First-principles data

InGaZnO4 (amorphous, quench rate = 270 K/ps), Ga atom (neighbours O at 1.87, 1.90, 1.94 and 2.04 Å; H at 1.70 Å; nearest metal Ga at 3.04 Å; 1.7 Å from the defect) at an O vacancy holding two H (charge 0; as two H on metals; the missing O was bonded to 2 In and 2 Ga; nearest metals Ga at 1.8 Å, In at 2.1 Å, Ga at 2.4 Å, In at 2.5 Å and In at 3.6 Å); r²SCAN (remark: not checked against measurements; a learned potential made the glass; with the core hole its sign may differ); initial-state ΔBE(Ga 1s) vs. the Ga mean in the defect-free film: 0.47 eV; initial-state Ga 1s core-level shift (CLS) from the same atom's binding energy in the pristine structure: 0.40 eV